Calculated properties

rock salt LaTe
functional: DFT (PBE)
average DOS within approximately ±0.2 eV of the Fermi level: 0.727 states/eV per atom
Fermi-surface average of vF: 6.134 10⁵ m/s
directionally averaged bare plasma frequency: 4.799 eV
mean ρ0 × λ over crystal directions: 13.93 10⁻¹⁶ Ω m²

Ti3C2 MXene (space group P63/mmc)
functional: rSCAN
average DOS within approximately ±0.2 eV of the Fermi level: 0.325 states/eV per atom

TaVC2 (space group P4/mmm), external pressure of 5 GPa
functional: LAK
average DOS within approximately ±0.2 eV of the Fermi level: 0.456 states/eV per atom
Fermi-surface average of vF: 5.687 10⁵ m/s

CoPdGe2 (space group P2_1)
functional: DFT (PBEsol)
average DOS within approximately ±0.2 eV of the Fermi level: 0.511 states/eV per atom

WVO4 (space group Cmmm), -2% (001) biaxial strain
functional: DFT (LDA)
average DOS within approximately ±0.2 eV of the Fermi level: 0.584 states/eV per atom
strain energy: 14.60 meV per atom
half-trace of the in-plane stress tensor (compression negative): -11.30 GPa

NiPS3, nanosheet, biaxial strain ε∥ = +3%
functional: DFT (LDA)
remark: doubtful
average DOS within approximately ±0.2 eV of the Fermi level: 0.633 states/eV per atom
strain energy: 19.53 meV per atom
mean in-plane stress (σxx + σyy)/2 (negative in compression): 3.538 N/m

Ge5SiC2 (space group R3m), +1% (0001) biaxial strain
functional: AM05
average DOS within approximately ±0.2 eV of the Fermi level: 0.070 states/eV per atom
strain energy: 2.074 meV per atom
half-trace of the in-plane stress tensor (compression negative): 1.668 GPa

NiAs-type VP
functional: DFT (LDA)
average DOS within approximately ±0.2 eV of the Fermi level: 0.601 states/eV per atom
Fermi-surface average of vF: 2.621 10⁵ m/s

Cr2S2Se, nanosheet
functional: DFT (PBEsol)
average DOS within approximately ±0.2 eV of the Fermi level: 0.688 states/eV per atom
maximum atom-resolved spin moment: 2.792 μB

IrMoO5 (space group Amm2), +3% (001) biaxial strain
functional: DFT (PBE)
average DOS within approximately ±0.2 eV of the Fermi level: 0.344 states/eV per atom
strain energy: 34.73 meV per atom
half-trace of the in-plane stress tensor (compression negative): 13.31 GPa

InSe (space group F-43m)
functional: DFT (r2SCAN)
average DOS within approximately ±0.2 eV of the Fermi level: 0.582 states/eV per atom
Fermi-surface average of vF: 4.891 10⁵ m/s

MoReSSe3 (space group P3m1)
functional: PBE+D3(BJ)
average DOS within approximately ±0.2 eV of the Fermi level: 0.589 states/eV per atom

BaCuRuAs2 (space group I-4m2), +1.5% biaxial strain in the (001) plane, other dimensions held
functional: DFT (r2SCAN)
average DOS within approximately ±0.2 eV of the Fermi level: 0.671 states/eV per atom
half-trace of the in-plane stress tensor (compression negative): 2.333 GPa

PtNiGe2 (space group Pmn2_1), -0.5% (001) biaxial strain
functional: DFT (PBEsol)
average DOS within approximately ±0.2 eV of the Fermi level: 0.333 states/eV per atom
strain energy: 0.589 meV per atom
half-trace of the in-plane stress tensor (compression negative): -1.059 GPa

Hg4SSeTe2 (space group P2/m)
functional: rSCAN
remark: doubtful
average DOS within approximately ±0.2 eV of the Fermi level: 0.514 states/eV per atom

Au3Pd2Cu2Al2 (space group P3m1), +1.5% uniaxial strain along [0001], other dimensions held
functional: DFT (PBEsol)
average DOS within approximately ±0.2 eV of the Fermi level: 0.346 states/eV per atom
strain energy: 2.149 meV per atom
tension-positive uniaxial stress: 3.067 GPa

HfTiIr2Si4 (space group Pm)
functional: SCAN
average DOS within approximately ±0.2 eV of the Fermi level: 0.498 states/eV per atom

In3GaN4 (space group Pm-3m)
functional: DFT (PBE)
remark: doubtful
average DOS within approximately ±0.2 eV of the Fermi level: 0.108 states/eV per atom

tetragonal Mo2B (space group I4/mcm), -2% (001) biaxial strain
functional: DFT (LDA)
average DOS within approximately ±0.2 eV of the Fermi level: 0.670 states/eV per atom

AlB3N2As2 (space group Pmm2)
functional: DFT (PBEsol)
average DOS within approximately ±0.2 eV of the Fermi level: 0.238 states/eV per atom

NiAl2 (space group P2_1/m), shear strain of +3.38% between the [100] and [010] directions
functional: revPBE
average DOS within approximately ±0.2 eV of the Fermi level: 0.453 states/eV per atom
strain energy: 1.415 meV per atom
stress in shear: 0.892 GPa

Be2YNbSi2 (space group P-3m1), -1% (0001) biaxial strain
functional: DFT (LDA)
average DOS within approximately ±0.2 eV of the Fermi level: 0.206 states/eV per atom

Re2ZnAl (space group P4/mmm)
functional: SCAN
average DOS within approximately ±0.2 eV of the Fermi level: 0.838 states/eV per atom
Fermi-surface average of vF: 5.633 10⁵ m/s

BiRuO3 (space group R3c), -3.6% (0001) biaxial strain
functional: vdW-DF-cx
average DOS within approximately ±0.2 eV of the Fermi level: 0.777 states/eV per atom